DFT results

HSE predicts that Cs2BaO2 (space group Pbcn) has a theoretical smallest direct band-gap energy E$_{g}$,dir of 2.83 eV.